Simulation summary

Q: What does r²SCAN+rVV10 give for tetragonal BaIn$_{6}$Bi$_{2}$ [P4/mmm]?
A: The interband ε2 (0.5 eV) is 86, the interband ε2 (0.75 eV) is 76, the interband ε2 (1 eV) is 60, the interband ε2 (1.25 eV) is 52, the interband ε2 (1.5 eV) is 45 and the interband ε2 (2 eV) is 27.

Task: estimate the r2SCAN result for monoclinic La$_{4}$Pd$_{2}$In$_{5}$ [P2/m].
Answer: interband ε2 (0.5 eV) 79, interband ε2 (0.75 eV) 48, interband ε2 (1 eV) 37, interband ε2 (1.25 eV) 27, interband ε2 (1.5 eV) 22 and interband ε2 (2 eV) 16

Q: What does r2SCAN give for orthorhombic Mg$_{5}$In$_{3}$ [Fmmm]?
A: The interband ε2 (0.5 eV) is 122, the interband ε2 (0.75 eV) is 65, the interband ε2 (1 eV) is 30, the interband ε2 (1.25 eV) is 33, the interband ε2 (1.5 eV) is 44 and the interband ε2 (2 eV) is 23.

Q: What does r2SCAN give for tetragonal Pd$_{8}$Al$_{2}$Se [P4/mmm]?
A: The interband ε2 (0.5 eV) is 32, the interband ε2 (0.75 eV) is 50, the interband ε2 (1 eV) is 55, the interband ε2 (1.25 eV) is 54, the interband ε2 (1.5 eV) is 52 and the interband ε2 (2 eV) is 23.

Task: estimate the r2SCAN result for orthorhombic La$_{3}$Rh$_{2}$Pd$_{2}$Ge$_{4}$ [Immm].
Answer: interband ε2 (3 eV) 11 and interband ε2 (5 eV) 7.7

Task: estimate the r2SCAN result for tetragonal TiPt$_{7}$ [I4/mmm].
Answer: interband ε2 (3 eV) 19 and interband ε2 (5 eV) 5.9

Q: What does r2SCAN give for trigonal CeAm$_{2}$O$_{6}$ [P$\bar{3}$m1]?
A: The interband ε2 (3 eV) is 3.9 and the interband ε2 (5 eV) is 4.5.

Q: What does r2SCAN give for tetragonal ScTa$_{2}$Ir$_{9}$ [P4/mmm]?
A: The interband ε2 (3 eV) is 28 and the interband ε2 (5 eV) is 13.

Task: estimate the r2SCAN result for orthorhombic Zr$_{2}$Ni$_{2}$Ga [Immm].
Answer: interband ε2 (0.5 eV) 73, interband ε2 (0.75 eV) 57, interband ε2 (1 eV) 46, interband ε2 (1.25 eV) 32, interband ε2 (1.5 eV) 24 and interband ε2 (2 eV) 17

Q: What does r2SCAN give for tetragonal ZrTi$_{2}$Ir$_{3}$ [P4/mmm]?
A: The interband ε2 (3 eV) is 22 and the interband ε2 (5 eV) is 15.

Q: What does r2SCAN give for orthorhombic Ba$_{2}$InAl [Imm2]?
A: The interband ε2 (3 eV) is 14 and the interband ε2 (5 eV) is 3.4.

Task: estimate the r2SCAN result for monoclinic Ba$_{3}$Mg$_{7}$Zn$_{4}$ [C2/m].
Answer: interband ε2 (3 eV) 8.1 and interband ε2 (5 eV) 2.6